Ni5Co2Sn intermetallic (No. 139), 5 GPa by DFT (PBEsol) => relative volume change -2.290 %
epsilon-Fe2N-type tungsten semicarbide, uniaxially strained by +1.6% along [0001] by DFT (r2SCAN) => average transverse strain -0.554 %
rubidium calcium bromide (Rb2CaBr4) (No. 139) by DFT (PBEsol) => CBM effective mass 0.37 m0
Cu2TiF6 (P-31m) by DFT (r2SCAN) => computed lowest direct bandgap 0.907 eV